First-principles data

Calculations on one HCl molecule on free-standing monolayer h-BN with a 13-atom hole (the three rings about one B) whose 9 rim atoms each carry one H (noncovalently adsorbed) with r²SCAN+rVV10 yield a distance of its centre of mass from the sheet's mid-plane of 0.25 Å, a lateral distance of its centre of mass from the defect's centre of 0.07 Å, an acute angle between the line from the molecule's Cl to its H and the sheet's normal of 24 degrees, a Bader charge of the molecule of 0.02 e, a shortest distance from the molecule's Cl to the sheet's H of 2.93 Å and a Cl-H bond length in the molecule of 1.280 Å.